First-principles data

PBEsol gives In6AlAs7 (space group Cm) (-1.6% uniaxial strain along [100]) a volume of 27 Å³ per atom. PET-OMat-S (machine-learned potential) predicts that AlAsLaZn₂ (space group P4/nmm, No. 129) has a shear modulus (Hill average) of 22.45 GPa, a Young's modulus (Hill average) of 60.61 GPa, an elastic constant C11 of 96.42 GPa, an elastic constant C12 of 49.25 GPa, an elastic constant C13 of 52.38 GPa and an elastic constant C33 of 106.5 GPa.